First-principles data

Compound & Symmetry & System & Method & Result & measured \\
\hline
cubic Cu5U & F-43m, no. 216 & - & r²SCAN & lattice parameter a 6.955 Å; ρ 10.97 g cm⁻³; nearest-neighbor distance averaged over all atoms 2.584 Å & a = 7.03 Å (C15b), density 10.6 g/cm³ \\
tetragonal AlW8 & I4/mmm, no. 139 & - & r²SCAN & lattice parameter a 9.502 Å; cell parameter along the c axis 3.154 Å; ρ 17.47 g cm⁻³; nearest-neighbor distance averaged over all atoms 2.707 Å & - \\
anticotunnite lithium oxide & - & - & HSE & lattice parameter a 5.046 Å; b lattice parameter 3.085 Å; cell parameter along the c axis 5.814 Å; ρ 2.193 g cm⁻³; nearest-neighbor distance averaged over all atoms 1.938 Å; shortest O–neighbor distance in the first coordination shell 1.938 Å & Li2O (Fm-3m): density 2.01 g/cm³ (288 to 293 K) \\
tetragonal AuNi5Pt4 & P4/mmm, no. 123 & spin-unpolarized & GGA-PBEsol & lattice parameter a 2.702 Å; cell parameter along the c axis 17.70 Å; ρ 16.32 g cm⁻³; nearest-neighbor distance averaged over all atoms 2.595 Å & - \\